First-principles data

formula	space group	case	functional	result
Nb10PdPt	C2/m	-	PBEsol	density of states within about 0.4 eV of the Fermi level 0.905 states/eV per atom; shear modulus (Hill average) 70.85 GPa; Young's modulus (Hill average) 190.1 GPa; Poisson's ratio (Hill average) 0.342; longitudinal speed of sound in a polycrystal 5.418 km/s; transverse speed of sound in a polycrystal 2.658 km/s
SnS2	R-3m	at 1 GPa	r²SCAN	hole mass (harmonic mean over directions) 0.752 m_e
Nb2Te9	C2/c	-	r²SCAN+D3(BJ)	volume 32.5 Å³ per atom
BaB2PbO6	R-3	-	LDA	theoretical smallest direct gap 2.617 eV
Ba2AuO2Br	R-3m	-	SCAN	mean electron effective mass 0.62 electron masses
Pd2Co3Pt2Ni	I-4m2	under biaxial strain of -0.75% in the (100) plane	r²SCAN	spin polarisation near the Fermi level -64.61 %; largest spin moment on one atom 2.237 μB; mean in-plane stress, positive in tension -1.635 GPa
NaNbWO6	P-421m	under biaxial strain of +1% in the (001) plane	GLLB-SC	hole mass (harmonic mean over directions) 4.568 m_e
PtCu15	P-6m2	-	EAM (force field)	lowest optical phonon at the zone centre (negative if imaginary) 59.14 cm⁻¹
CH6N4O4	P21/c	at 8 GPa	rVV10	hole mass (harmonic mean over directions) 2.269 m_e
La3Cu4Sn4	I-43m	-	PET-OMat-S (machine-learned potential)	formation energy -0.42 eV per atom
CoCu	R-3m	at 10 GPa	PBEsol+DMFT	largest lasting moment of a d shell in the paramagnet 0.903 μB; largest instantaneous moment of a d shell 1.612 μB; mass enhancement of the quasiparticles 2.595
Nb6Si2BC	C2/m	same cell size and shape as Zr6Si2BC	PBEsol	density of states within about 0.2 eV of the Fermi level 0.536 states/eV per atom